Calculations on intermetallic TaAl3 (#139) (D0₂₂, [110] uniaxial compression, all other stress components zero) with DFT-r2SCAN yield an ε_trans (⊥ load, ⊥ [001]) at ε_axial = −12% of 1.1 %.
With PBEsol ΔSCF on r2SCAN+rVV10 geometries, we obtain for an O atom (bonded to C and Hf; one of 2 alike) of intact adsorbed Hf(OtBu)4 on 0.25 ML O(hcp)/Ru(0001)-(2×2) (surface coverage 0.57 nm⁻²) (remark: its lab check passed, but had no case like this; a bond of the surface opens) an O 1s BE (vs. EF, one-point calibration to experiment) of 530.60 eV.
With DFT-PBEsol, we obtain for La on Ti's site in a stack of amorphous HfO2 between TiN(001) electrodes (0.7 Å from the electrode's outer plane at interface 1, at a site bonded to 5 N + 1 O, 8.6×10¹³ per cm²) (remark: one site in one model; only its sign was checked against measurements) a change in electron barrier height, ΔΦB,n (positive = higher EWF) of -0.05 eV.
Calculations on an O(As)-S(As) pair in ZB GaAs (charge +1, spin 1/2, about Cs symmetry, nucleus: As with 4 Ga at 2.44 to 2.48 Å, 2.48 Å from the atom with the most spin, mean of 2 alike) with DFT-HSE06 (remark: this charge is never the stable one; the isotropic part lacks core polarization; in a test radical the isotropic part was over 25% off the all-electron value) yield a ⁷⁵As A-tensor principal value closest to zero of 89.3 MHz, an intermediate-magnitude principal value of the ⁷⁵As hyperfine tensor of 93.5 MHz and a ⁷⁵As principal hyperfine coupling constant of largest magnitude of 178 MHz.
Calculations on Ru(chd)(CO)3 adsorbed on Al/Ru-terminated RuAl(110) (chd: 1,3-cyclohexadiene) with detailed balance with unit sticking on optB88-vdW//rev-vdW-DF2 (remark: the same calculation in rev-vdW-DF2 missed its lab check on binding energies) yield a desorption rate constant at 200 °C, log10(k/s⁻¹) of -17.0, a desorption rate constant at 300 °C, log10(k/s⁻¹) of -10.4 and a desorption rate constant at 400 °C, log10(k/s⁻¹) of -5.9.
Calculations on the Rh(Ti) defect in tetragonal perovskite PbTiO3 with DFT-r2SCAN yield a Bader charge of the Rh atom in charge state +2 of 1.94 e, a Bader charge of the Rh atom in charge state +1 of 1.83 e, a Bader charge of the Rh atom in charge state 0 of 1.64 e, a Bader charge of the Rh atom in charge state -1 of 1.42 e, a Bader charge of the Rh atom in charge state -2 of 1.11 e and a Bader charge of the Rh atom in charge state -3 of 0.77 e.
With rev-vdW-DF2, we obtain for Mn5 cluster on freestanding monolayer MoS2 with one in 16 top S atoms missing (lowest total energy among the structures sampled, no cluster-surface reaction) (remark: the same calculation in r2SCAN+rVV10 missed its lab check; each separated part has a vacancy of its own; rests on an intact structure that is metastable against reacting with the surface) a cluster binding energy per atom vs. separated adatoms on the surface (positive = bound) of -0.85 eV, a binding energy of one atom to the rest of the adsorbed cluster, relative to an isolated adatom (positive if bound) of -1.00 eV and a fragmentation energy, N → 3 + 2 atoms, both fragments adsorbed of 0.17 eV.
With RPBE//rev-vdW-DF2, we obtain for the CHCHCHCHCHCO adsorbate on Rh(100) (remark: the same calculation in rev-vdW-DF2 missed its lab check) a reaction energy to form it from the gases CH4, H2O and H2 of 7.52 eV.
Calculations on Y/Mo co-substituted Pca2₁ HfO2 (Y on 6.25% of cation sites, Mo on 3.12% of cation sites) (stress-free, single Hf29Y2MoO64 special quasirandom structure, collective polarization reversal through the Pbcm intermediate with oxygen crossing the cation planes) with DFT (LDA) (remark: the same calculation in r2SCAN+rVV10 missed its lab check; real films switch at far lower fields) yield a forward-switching intrinsic Ec, from the steepest gradient of the energy–polarization path of 18.9 MV/cm and a homogeneous-switching coercive field from the path's steepest slope, backward of 19.0 MV/cm.
With HSE06 on r2SCAN geometries, we obtain for an O atom (bonded to 2 Ga and 1 Zn; 2.91 Å from the defect) at an O vacancy (charge 0; the missing O was bonded to 1 Ga and 2 Zn; nearest metals Ga at 1.5 Å, Zn at 1.8 Å, Zn at 2.1 Å, Ga at 2.8 Å and Ga at 3.3 Å) in Ga-Zn-O in the amorphous phase (Ga:Zn at. ratio 1:1) (remark: such values missed their lab check; a learned potential made the glass; the sign means little, as η is near 1) a ¹⁷O quadrupole coupling C_Q (eQV_zz/h) of 4.51 MHz.
With RPBE//rev-vdW-DF2, we obtain for H2 adsorbed on Mo(321) with a precoverage of 1.8 C6H6 nm⁻² (slab cell with a surface area of 1.67 nm²) (remark: the same calculation in rev-vdW-DF2 missed its lab check on clean surfaces; it may split as it lands; the clean surface's cell may differ in width) a change in adsorption energy relative to the clean surface (positive = weaker binding) of 0.24 eV.
With transition-state theory on PBE0-D3(BJ) on r2SCAN+rVV10 geometries, we obtain for one HCl molecule in a-GeS2 (remark: not checked against measurements; a learned potential made the glass; for the intact gas, which may also react with the glass; may be too low, as a cell with no path isn't counted; uncertain by an order of magnitude or more; a real film may be far more permeable; in some cells the top is approximate, as no saddle converged) a log10 permeability in mol/(m s Pa) at 200 °C (dilute-gas limit, median of 4 cells) of -17.7 and a log10 permeability in mol/(m s Pa) at 400 °C (dilute-gas limit, median of 4 cells) of -16.9.
With DFT-PBEsol, we obtain for the band of the Si-O stretch of OH bonded to Si (the lower in wavenumber of 2 such; one mode per cell) at the reacting site after the step Mg-O-H* + Hf(NMe2)4 → Mg-O-Hf(NMe2)3* + HNMe2 (earlier: MgCp2 binds at O-H and loses Cp as CpH, then H2O replaces the grafted group's Cp with OH, releasing CpH) on α-cristobalite SiO2(101) with 4.9 single silanols per nm² (1.6 nm² cell) (remark: the product may have lower forms) an average length of the bonds undergoing the stretching vibration of 1.639 angstrom.
With RPBE//rev-vdW-DF2, we obtain for the reaction Zr(CH3)2Cp2(g) + 2/3 Si3H8(g) → ZrSi2(s) + CpH(g) + 7/2 C2H4(g) + 2/3 H2(g) (remark: this method missed its lab check, putting depositions too far uphill) an electronic reaction energy ΔEr of 0.36 eV, a free energy change of the reaction at 200 °C, 1 bar of each gas of -1.79 eV, a free energy change of the reaction at 300 °C, 1 bar of each gas of -2.26 eV and a free energy change of the reaction at 400 °C, 1 bar of each gas of -2.72 eV.
Calculations on a Si atom (bonded to 4 O) of intact adsorbed Si(OEt)4 on clean Al(111) surface (surface coverage 0.91 nm⁻²) with PBEsol ΔSCF on r2SCAN+rVV10 geometries (remark: not checked against measurements; the hole is probably overscreened in this small cell) yield a core-level Si 2p3/2 binding-energy shift (relative to Si bonded to 4 O in gaseous Si(OEt)4, after adding the adsorbate-free surface's work function) of 0.25 eV.
Calculations on a C(O)-Ca(Hf) pair in monoclinic HfO2 (charge 0, spin 1, on the O site with 3 Hf at a mean 2.08 Å, about C1 symmetry, nucleus: O with 4 Hf at 2.10 to 2.28 Å, 2.57 Å from the atom with the most spin) with DFT-HSE06 yield a ¹⁷O principal hyperfine coupling constant (smallest in magnitude) of -10.1 MHz, a ¹⁷O principal hyperfine coupling constant (middle by magnitude) of -10.3 MHz, a ¹⁷O principal hyperfine coupling constant (largest in magnitude) of -19.4 MHz and a core-polarization contribution to the ¹⁷O isotropic hyperfine coupling constant of 2.08 MHz.
Calculations on cyclo[CH(SiI2)CHCHCHCH]* dissociation to cyclo[CH(SiI)CHCHCHCH]* + I* over the Sc/Si-terminated (010) surface of ScSi (indexed with c < a < b) with harmonic transition-state theory on RPBE//rev-vdW-DF2 (remark: only an estimate, as no saddle converged) yield a lg(k_fwd/s⁻¹) at 200 °C of 11.1, a lg(k_fwd/s⁻¹) at 300 °C of 11.4, a lg(k_fwd/s⁻¹) at 400 °C of 11.7 and a log10(k_rev/s⁻¹) at 300 °C, per site at unit coverages of -1.3.
With binary-encounter-Bethe (BEB) theory on G0W0 levels//ωB97X-D3(BJ), we obtain for gaseous Ir(CO)(NH3) (name: ammine(carbonyl)iridium) (remark: not checked against measurements) a total electron-impact ionization cross section at the peak of 15.2 Å² and an electron kinetic energy at the ionisation cross-section peak (E_peak) of 71 eV.
With DFT-HSE06, we obtain for O interstitial near the amorphous ZrO2/amorphous Al2O3 interface (5.5 Å deep in the a-Al2O3 layer measured from interface 1, with bonds to 2 Al and 1 O when charged 0, and to 4 Al when charged -2) (remark: one site in one model; includes a wider rearrangement of the stack; not converged with the cell's size; this method missed its lab check; includes rebonding) a configuration coordinate displacement ΔQ for the 0/-2 transition of 12.5 amu^½ Å.
With HSE06-D3(BJ)//r2SCAN+rVV10 with a ωB97M-V cluster correction, we obtain for the etch step (*N)2SiCl2 + HCl(g) → (*N)SiCl3 + *NH (HCl breaking the Si-N back bond; once the site has reacted with 1 HCl; the site also has a dative bond to *NH2) on β-Si3N4(0001) with 6.0 Cl and 6.0 NH per nm² (1.50 nm² cell) (remark: r2SCAN+rVV10 missed its lab check on barriers; a barrierless path may exist; a higher saddle may lie on the way; includes the relief of any strain from the step before; other bonds change too; the saddle covers only a later part of the step) an activation energy barrier with the start of the path taken as zero of 4.22 eV and a ΔETS vs. isolated reactants of 2.07 eV.
With TASK on r2SCAN geometries, we obtain for ZnO (P63mc) with Ge on 2.78% of the Zn sites (1.2×10²¹ cm⁻³) (periodic array of neutral dopants, at the undoped r2SCAN lattice, site symmetry 3m, no spin-orbit coupling) (remark: the same calculation in HSE06 missed its lab check; another form is close in energy, and other methods may prefer it) a calculated electron-induced band gap change in the pristine host (jellium model, equal carrier density) of -0.130 eV, an upward shift of the absorption onset energy (pristine host, same electron density, uniform neutralising background) of 1.732 eV, an optical effective mass of the undoped host with the same number of electrons added in a jellium background of 0.540 m₀ and an unscreened ωp of the jellium-compensated pristine host at equal electron concentration of 2.45 eV.
Calculations on Mg_i at the core of the mixed threading dislocation with b = 1/3⟨11-23⟩ in AlN (aluminum nitride) (#186) (1/3⟨11-23⟩ dislocation on (1-100), line parallel to [0001], energetically preferred core among those found, defect–defect distance along the line 10.0 Å) with HSE06 on r2SCAN geometries (remark: not checked against measurements) yield a stable q (core site, EF − EV = Eg/2) of 0.00 e, a lowest-formation-energy charge state in the bulk crystal, EF at midgap of 2 e, an ε(+2/+1) − E_VBM,bulk at the core of 1.89 eV, an ε(+1/0) − E_VBM,bulk at the core of 1.98 eV, an ε(0/-2) − E_VBM,bulk at the core of 3.61 eV and a +2/0 charge-state transition energy in the bulk crystal, away from the dislocation, referenced to the bulk valence band edge of 4.67 eV.
With rev-vdW-DF2, we obtain for gaseous ZnC11H23NO, the monomer of Zn2(C9H18NO)2(Et)2 (C9H18NO has SMILES CC1(C)CCCC(C)(C)N1[O-]) (from the crystal with space group P-1, 1 formula unit per primitive cell, an ordered model of a disordered crystal) a permanent dipole moment of 1.44 D and a lowest harmonic wavenumber of 14 cm^-1.
With DD-r2SCAN, we obtain for an Y(Zr)-Va(O) pair in HfZrO4 (hafnium zirconium oxide) (#7) (1Hf+2Zr-coordinated O site (mean 2.11 Å), net spin polarization 1 μB in the +2 charge state and 0 μB in the +1 charge state) (remark: such values missed their lab check) a vertical luminescence energy for conduction-band electron capture, initial defect charge +2 of 4.13 eV.
With DD-r2SCAN, we obtain for the Sn(Zr) defect in baddeleyite (ZrO2) (total magnetic moment 1 μB for q = +1 and 0 μB for q = 0) (remark: the host itself traps this carrier about as well) an ε(+1/0) − Ev of 0.69 eV and an Ec − ε(+1/0) of 5.32 eV.
With rev-vdW-DF2, we obtain for the reaction tmeda* → CH3N(CH3)CH2CH2* + N(CH3)2* on Al-terminated Ni2Al3(10-11) (tmeda: tetramethylethylenediamine) (remark: this method missed its lab check) an activation energy from the adsorbed reactant of 1.12 eV and a saddle-point energy with respect to the gaseous reactant of -0.53 eV.
Calculations on the etch step NF3(g) → 2 F (each on 1 Al) + NF (on 2 Al and 2 O), with the surface's Al-O formed, and Al-O parted (NF3 breaking its N-F bond) on amorphous-phase Al2O3 with a clean, unfunctionalized surface (A_cell = 1.11 nm²) with r2SCAN+rVV10 (remark: one patch of a glass that a learned potential made) yield a ZPE correction to the activation energy from the adsorbed state of -0.03 eV, a change in zero-point energy from the separated reactants to the transition state of 0.01 eV, a ZPE correction to the reactant adsorption energy of 0.05 eV and a zero-point energy difference, product minus isolated reactants of 0.05 eV.
With DFT-r2SCAN, we obtain for a substrate-free layer, 1.12 nm thick, parallel to the (101) plane of intermetallic CuAl2 (#140) (slab of 18 atomic layers cleaved to leave Al 0.34 Å above the underlying Cu plane on each face, upper face carrying an ordered array of 4.3 O adatoms per nm²) (remark: this method missed its lab check on elements' work functions) an average work function of the top and bottom surfaces of 4.76 eV.
With LAK on r2SCAN geometries, we obtain for an O atom (bonded to 3 Ga; 2.52 Å from the defect) at an O vacancy (charge +2; the missing O was bonded to 3 Ga; nearest metals Ga at 2.0 Å, Ga at 2.1 Å, Ga at 2.7 Å, Ga at 2.9 Å and Ga at 3.3 Å) in Ga-Zn-O in the amorphous phase (Ga:Zn at. ratio 5:1) (remark: such values missed their lab check; a learned potential made the glass; includes a lasting rearrangement of the glass) a ¹⁷O quadrupole coupling C_Q (eQV_zz/h) of 4.94 MHz.
With r2SCAN with semicore states, we obtain for an O atom (bonded to 2 In and 2 Zn at 2.01 to 2.42 Å) in In-Zn-O in the amorphous phase (In:Zn at. ratio 2:1) (defect-free, melt-quenched sample 8) (remark: such values missed their lab check; a learned potential made the glass) a ¹⁷O quadrupole coupling C_Q (eQV_zz/h) of -2.48 MHz.
With DFT-r2SCAN, we obtain for an As vacancy near the interface of HfO2 on GaAs(110) (7.1 Å into the GaAs from interface 1, the upper (110) face of GaAs against HfO2, at a site bonded to 4 Ga) (remark: one site in one model; one charge is only metastable; the same calculation in HSE06 missed its lab check) a Fermi level position above the GaAs VBM where the stable charge state changes between +3 and +2 of -0.17 eV, a Fermi level position above the GaAs VBM where the stable charge state changes between +3 and +1 of -0.34 eV and a Fermi level position above the GaAs VBM where the stable charge state changes between +2 and +1 of -0.50 eV.
With r2SCAN-D4/SMD//B3LYP-D4 with no outer waters and a literature proton hydration energy, we obtain for the loss of H⁺ and H2O from [Sn(C3H3O4)(H2O)3]⁺ to give [Sn(C3H2O4)(H2O)2] in water (ligand, in any protonation state: malonate) (remark: the same calculation in ωB97M-V/SMD missed its lab check; the method's mean absolute error on like measurements is 4.0 log units) a negative base-10 logarithm of the acid dissociation constant at 25 °C of -1.4.